{"compound": "intermetallic Ru2Rh", "space_group": "P-3m1", "system": "(10-10) face, 9.3 Å thick film", "method": "PBEsol", "work function [eV]": 4.98}
{"compound": "La2SbSe", "space_group": "R-3m", "system": "(11-20) face, 11.1 Å thick film", "method": "r2SCAN+SOC", "work function [eV]": 2.84}
{"compound": "La3As2S", "space_group": "P-3m1", "system": "(10-10) face, 11.1 Å thick film", "method": "optPBE-vdW", "work function [eV]": 3.62}
{"compound": "intermetallic WCo3", "space_group": "I4/mmm", "system": "(100) face, 5.3 Å thick film", "method": "PBEsol", "work function [eV]": 4.85}
{"compound": "indium gallium aluminum antimonide (In2GaAl2Sb5)", "space_group": "I-4m2", "system": "(100) face, 6.7 Å thick film", "method": "PBEsol", "remark": "doubtful", "work function [eV]": 4.66}
{"compound": "IrAuSn4", "space_group": "P4/mmm", "system": "(101) surface, 11.3 Å film", "method": "HSE06", "work function [eV]": 4.24}
{"compound": "ZrTaAlC", "space_group": "P63mc", "system": "(10-10) surface, 10.9 Å film", "method": "r²SCAN", "work function [eV]": 3.98}
{"compound": "barium strontium tantalum oxide (Ba2SrTaO6)", "space_group": "C2/m", "system": "(010) face, 9.1 Å thick film", "method": "PBEsol", "work function [eV]": 5.47}
{"compound": "TaMo", "space_group": "C2/m", "system": "(010) surface, 6.8 Å film", "method": "PBEsol", "work function [eV]": 4.77}
{"compound": "Ni2SnSb", "space_group": "Pmmn", "system": "(100) surface, 11.9 Å film", "method": "PBEsol", "work function [eV]": 4.65}
{"compound": "titanium ruthenium arsenide (Ti5Ru6As)", "space_group": "Immm", "system": "(001) face, 6.4 Å thick film", "method": "PBEsol", "work function [eV]": 4.71}
{"compound": "intermetallic Ca5ZnPb3", "space_group": "P6_3/mcm", "system": "(10-10) face, 8.1 Å thick film", "method": "LDA", "work function [eV]": 3.68}
{"compound": "zirconium tantalum tungsten carbide (ZrTa2WC4)", "space_group": "R3m", "system": "(11-20) face, 4.7 Å thick film", "method": "r²SCAN", "work function [eV]": 4.01}
{"compound": "zirconium titanium germanide (ZrTi3Ge2)", "space_group": "I4mm", "system": "(100) face, 3.7 Å thick film", "method": "HSE06", "work function [eV]": 3.59}
{"compound": "NaZr2AsTe2", "space_group": "R-3m", "system": "(11-20) face, 7.9 Å thick film", "method": "r²SCAN", "work function [eV]": 4.15}
{"compound": "intermetallic TiRu2Ni3Al4", "system": "thin (110)-oriented layer, approximately 8 Å thick", "method": "HSE12s", "work function [eV]": 4.64}
{"compound": "CsCuCoS2", "space_group": "I-4m2", "system": "(100) surface, 7.7 Å film", "method": "PBEsol", "work function [eV]": 3.70}
{"compound": "yttrium manganese arsenide (Y6MnAs2)", "space_group": "P-62m", "system": "(10-10) face, 20.2 Å thick film", "method": "PBEsol", "work function [eV]": 2.99}
{"compound": "intermetallic Zr2NbAu", "space_group": "P4/mmm", "system": "(110) face, 4.8 Å thick film", "method": "HSE03", "work function [eV]": 3.98}
{"compound": "strontium rhodium oxide (SrRh2O6)", "space_group": "P-31m", "system": "(11-20) face, 7.8 Å thick film", "method": "r2SCAN+D3(BJ)-ATM", "work function [eV]": 5.78}
{"compound": "intermetallic ZrRh5Al4", "system": "thin (101)-oriented layer, around 9 Å in thickness, indices relative to the ordered structure's axes, outermost Al exchanged for In", "method": "optPBE-vdW", "work function [eV]": 4.15}
{"compound": "lanthanum gallium telluride (La2GaTe)", "space_group": "R-3m", "system": "(11-20) face, 10.8 Å thick film", "method": "r²SCAN", "work function [eV]": 2.62}
{"compound": "intermetallic Ti2Mo2Rh", "space_group": "I4/mmm", "system": "(110) face, 4.4 Å thick film", "method": "PBEsol", "work function [eV]": 4.36}
{"compound": "intermetallic Ti5In4Al", "space_group": "P4/mmm", "system": "(101) face, 8.7 Å thick film", "method": "HSE12s", "work function [eV]": 3.54}